DFT results

DFT-r2SCAN predicts that the point defect Ca_{Al}^0 (5-fold site) in Ca2MgZn4Al3 [P-4m2, no. 115] (30-atom supercell, referenced to the pure elements) has a formation energy of 1.23 eV.

PET-OMat-S (machine-learned potential) predicts that BaMg2TeS2 [Immm, no. 71] has an energy of mixing from BaMg2S3 and BaMg2Te3 in the Immm structure of 9.247 meV/atom.

r2SCAN+rVV10 predicts that Sc3AgIn2 [P-3m1, no. 164] has a formation energy of -0.48 eV/atom.

HISS gives the CdSn3Se4 (10-10) surface [R-3m, no. 166] (thickness t = 4.8 Å) an ionization potential of 4.85 eV.

DFT-HSE06 predicts that the point defect V_{Si}^0 in TiSi [Cmcm, no. 63] (24-atom host supercell) has a density of states within about 0.4 eV of the Fermi level of 0.446 states/eV per atom.

DFT-r2SCAN predicts that a neutral Rh vacancy in TiRhCoIn [I-4m2] (32-atom cell, from the pure elements) has a formation energy of 1.93 eV.

DFT (LDA) gives the point defect Y_{Ca} in Ca2Pd3Al4Ge [P-4m2, no. 115] (site fraction 1/8) (remark: doubtful: it includes the strain energy of another functional's geometry) a substitution energy of -0.48 eV.

MACE-MPA-0 (machine-learned potential) predicts that the point defect V_{Ga}^0 (site 3 of 8) in Ga8As3Sb5 [Pm, no. 6] (32-atom supercell, referenced to the pure elements) has a formation energy of 2.04 eV.

DFT-r2SCAN predicts that the B5P2AsSb2 (100) surface [C2, no. 5] (thickness t = 7.7 Å) has a mean distance to the nearest neighbour of 2.037 Å, a distance between the film's outermost nuclei of 7.375 Å and a shortest distance between two atoms of 1.827 Å.

DFT-PBEsol gives Ca2Ag4ZnGa3 [C222, no. 21] a density of states within about 0.4 eV of the Fermi level of 0.462 states/eV per atom.

HISS predicts that the CsBi2F7 (100) surface [Cmmm, no. 65] (thickness t = 3.6 Å) has an ionization potential of 8.11 eV.

DFT-PBEsol predicts that the MgYAu2 (10-10) surface [P6_3/mmc, no. 194] (thickness t = 8.0 Å) (remark: doubtful) has a density of states within about 0.2 eV of the Fermi level of 0.676 states/eV per atom.